Calculations on C occupying one Si site near the interface between (11$\bar{2}$0)-oriented 4H-SiC and its SiO$_2$ overlayer (0.6 Å into the amorphous SiO2 from interface 2, at a site bonded to 1 C + 3 O, Fermi level at the VBM of 4H-SiC, against graphite and Si) with HISS (remark: one site in one model; not checked against measurements) yield a formation energy of the +2 charge state of 4.50 eV, a formation energy of the +1 charge state of 5.21 eV and a formation energy of the 0 charge state of 5.89 eV.